Calculated properties

[r2SCAN] PdAg6Au5 (C2/m): plasma energy = 7.45 eV, rms band velocity at the Fermi level = 11.7 ×10⁵ m/s, product of electrical resistivity ρ and carrier mean free path λ = 10.7 ×10⁻¹⁶ Ω m², min. plasma freq. = 7.11 eV, maximum plasma frequency = 7.98 eV, resistivity–mean free path product along the best axis = 9.46 ×10⁻¹⁶ Ω m²
[r2SCAN] Ta2VRu (P4/mmm): plasma energy = 4.92 eV, rms band velocity at the Fermi level = 5.51 ×10⁵ m/s, product of electrical resistivity ρ and carrier mean free path λ = 11.9 ×10⁻¹⁶ Ω m², min. plasma freq. = 4.89 eV, maximum plasma frequency = 4.98 eV, resistivity–mean free path product along the best axis = 11.9 ×10⁻¹⁶ Ω m²
[r2SCAN] Y2Ir2Zn15 (R-3m): plasma energy = 3.28 eV, rms band velocity at the Fermi level = 4.64 ×10⁵ m/s, product of electrical resistivity ρ and carrier mean free path λ = 22.9 ×10⁻¹⁶ Ω m², min. plasma freq. = 3.12 eV, maximum plasma frequency = 3.57 eV, resistivity–mean free path product along the best axis = 20.3 ×10⁻¹⁶ Ω m²
[r2SCAN] Ca2Co17 (R-3m): plasma energy = 4.17 eV, rms band velocity at the Fermi level = 3.51 ×10⁵ m/s, product of electrical resistivity ρ and carrier mean free path λ = 16.7 ×10⁻¹⁶ Ω m², min. plasma freq. = 4.10 eV, maximum plasma frequency = 4.31 eV, resistivity–mean free path product along the best axis = 15.8 ×10⁻¹⁶ Ω m²
[r2SCAN] Sr3Al2ZrO9 (P-3m1): plasma energy = 1.90 eV, rms band velocity at the Fermi level = 2.44 ×10⁵ m/s, product of electrical resistivity ρ and carrier mean free path λ = 35.8 ×10⁻¹⁶ Ω m², min. plasma freq. = 1.60 eV, maximum plasma frequency = 2.03 eV, resistivity–mean free path product along the best axis = 31.6 ×10⁻¹⁶ Ω m²
[r2SCAN] ScCo4B4 (P4_2/nmc): plasma energy = 1.97 eV, rms band velocity at the Fermi level = 2.09 ×10⁵ m/s, product of electrical resistivity ρ and carrier mean free path λ = 30.6 ×10⁻¹⁶ Ω m², min. plasma freq. = 0.99 eV, maximum plasma frequency = 2.31 eV, resistivity–mean free path product along the best axis = 23.0 ×10⁻¹⁶ Ω m²
[r2SCAN] CaMg2 (Fd-3m): plasma energy = 5.11 eV, rms band velocity at the Fermi level = 6.54 ×10⁵ m/s, product of electrical resistivity ρ and carrier mean free path λ = 13.6 ×10⁻¹⁶ Ω m²
[r2SCAN] Sc3RuGa3 (C2/m): plasma energy = 3.13 eV, rms band velocity at the Fermi level = 3.48 ×10⁵ m/s, product of electrical resistivity ρ and carrier mean free path λ = 19.2 ×10⁻¹⁶ Ω m², min. plasma freq. = 1.38 eV, maximum plasma frequency = 4.90 eV, resistivity–mean free path product along the best axis = 8.44 ×10⁻¹⁶ Ω m²
[r2SCAN] BaCuZn4 (C2/m): plasma energy = 3.58 eV, rms band velocity at the Fermi level = 4.89 ×10⁵ m/s, product of electrical resistivity ρ and carrier mean free path λ = 20.1 ×10⁻¹⁶ Ω m², min. plasma freq. = 3.31 eV, maximum plasma frequency = 4.02 eV, resistivity–mean free path product along the best axis = 16.3 ×10⁻¹⁶ Ω m²
[r2SCAN] LaIrSiH (P4/nmm): plasma energy = 3.43 eV, rms band velocity at the Fermi level = 4.34 ×10⁵ m/s, product of electrical resistivity ρ and carrier mean free path λ = 19.2 ×10⁻¹⁶ Ω m², min. plasma freq. = 3.32 eV, maximum plasma frequency = 3.49 eV, resistivity–mean free path product along the best axis = 17.5 ×10⁻¹⁶ Ω m²
[r2SCAN] Mg2Ni2Zn (P4/mbm): plasma energy = 5.05 eV, rms band velocity at the Fermi level = 4.69 ×10⁵ m/s, product of electrical resistivity ρ and carrier mean free path λ = 10.3 ×10⁻¹⁶ Ω m², min. plasma freq. = 4.39 eV, maximum plasma frequency = 6.15 eV, resistivity–mean free path product along the best axis = 9.06 ×10⁻¹⁶ Ω m²
[r2SCAN] Au6Ga2Al (C2/m): plasma energy = 6.68 eV, rms band velocity at the Fermi level = 9.75 ×10⁵ m/s, product of electrical resistivity ρ and carrier mean free path λ = 11.2 ×10⁻¹⁶ Ω m², min. plasma freq. = 6.15 eV, maximum plasma frequency = 7.29 eV, resistivity–mean free path product along the best axis = 9.59 ×10⁻¹⁶ Ω m²
[r2SCAN+U] KV4O10 (Cmcm): plasma energy = 0.93 eV, rms band velocity at the Fermi level = 1.80 ×10⁵ m/s, product of electrical resistivity ρ and carrier mean free path λ = 105 ×10⁻¹⁶ Ω m², min. plasma freq. = 0.01 eV, maximum plasma frequency = 1.60 eV, resistivity–mean free path product along the best axis = 35.5 ×10⁻¹⁶ Ω m²
[r2SCAN] Ca2Zn12Al5 (R-3m): plasma energy = 4.29 eV, rms band velocity at the Fermi level = 7.21 ×10⁵ m/s, product of electrical resistivity ρ and carrier mean free path λ = 20.8 ×10⁻¹⁶ Ω m², min. plasma freq. = 4.26 eV, maximum plasma frequency = 4.35 eV, resistivity–mean free path product along the best axis = 20.4 ×10⁻¹⁶ Ω m²
[r2SCAN] MgHf2Zr (P4/mmm): plasma energy = 4.00 eV, rms band velocity at the Fermi level = 3.75 ×10⁵ m/s, product of electrical resistivity ρ and carrier mean free path λ = 12.3 ×10⁻¹⁶ Ω m², min. plasma freq. = 2.98 eV, maximum plasma frequency = 4.43 eV, resistivity–mean free path product along the best axis = 10.1 ×10⁻¹⁶ Ω m²
[r2SCAN] Sc6MoSb2 (P-62m): plasma energy = 1.12 eV, rms band velocity at the Fermi level = 1.76 ×10⁵ m/s, product of electrical resistivity ρ and carrier mean free path λ = 75.2 ×10⁻¹⁶ Ω m², min. plasma freq. = 0.87 eV, maximum plasma frequency = 1.23 eV, resistivity–mean free path product along the best axis = 63.0 ×10⁻¹⁶ Ω m²
[r2SCAN] MgCu4Ag (F-43m): plasma energy = 6.32 eV, rms band velocity at the Fermi level = 8.34 ×10⁵ m/s, product of electrical resistivity ρ and carrier mean free path λ = 10.9 ×10⁻¹⁶ Ω m²
[r2SCAN] Hf2Se3 (C2/c): plasma energy = 4.22 eV, rms band velocity at the Fermi level = 6.12 ×10⁵ m/s, product of electrical resistivity ρ and carrier mean free path λ = 18.0 ×10⁻¹⁶ Ω m², min. plasma freq. = 2.57 eV, maximum plasma frequency = 5.34 eV, resistivity–mean free path product along the best axis = 11.6 ×10⁻¹⁶ Ω m²
[r2SCAN] CaAu8 (I4/mmm): plasma energy = 5.99 eV, rms band velocity at the Fermi level = 8.70 ×10⁵ m/s, product of electrical resistivity ρ and carrier mean free path λ = 13.0 ×10⁻¹⁶ Ω m², min. plasma freq. = 5.65 eV, maximum plasma frequency = 6.60 eV, resistivity–mean free path product along the best axis = 11.3 ×10⁻¹⁶ Ω m²
[r2SCAN] SrAu2Zn3 (C2/m): plasma energy = 4.54 eV, rms band velocity at the Fermi level = 7.32 ×10⁵ m/s, product of electrical resistivity ρ and carrier mean free path λ = 18.9 ×10⁻¹⁶ Ω m², min. plasma freq. = 2.86 eV, maximum plasma frequency = 5.59 eV, resistivity–mean free path product along the best axis = 13.0 ×10⁻¹⁶ Ω m²
[r2SCAN] Ba6IrAg2Au (P2_1/c): plasma energy = 1.50 eV, rms band velocity at the Fermi level = 2.51 ×10⁵ m/s, product of electrical resistivity ρ and carrier mean free path λ = 58.6 ×10⁻¹⁶ Ω m², min. plasma freq. = 1.35 eV, maximum plasma frequency = 1.65 eV, resistivity–mean free path product along the best axis = 49.0 ×10⁻¹⁶ Ω m²
[r2SCAN] LaIrGa2 (P2_1/m): plasma energy = 3.34 eV, rms band velocity at the Fermi level = 3.85 ×10⁵ m/s, product of electrical resistivity ρ and carrier mean free path λ = 18.8 ×10⁻¹⁶ Ω m², min. plasma freq. = 2.95 eV, maximum plasma frequency = 3.80 eV, resistivity–mean free path product along the best axis = 15.6 ×10⁻¹⁶ Ω m²
[r2SCAN+rVV10] Rb2CdGaSb2 (Ibam): plasma energy = 2.45 eV, rms band velocity at the Fermi level = 8.61 ×10⁵ m/s, product of electrical resistivity ρ and carrier mean free path λ = 70.8 ×10⁻¹⁶ Ω m², min. plasma freq. = 0.09 eV, maximum plasma frequency = 3.33 eV, resistivity–mean free path product along the best axis = 37.8 ×10⁻¹⁶ Ω m²
[r2SCAN] Sr2AgIn6 (P-3m1): plasma energy = 4.90 eV, rms band velocity at the Fermi level = 7.49 ×10⁵ m/s, product of electrical resistivity ρ and carrier mean free path λ = 15.9 ×10⁻¹⁶ Ω m², min. plasma freq. = 4.19 eV, maximum plasma frequency = 5.21 eV, resistivity–mean free path product along the best axis = 14.5 ×10⁻¹⁶ Ω m²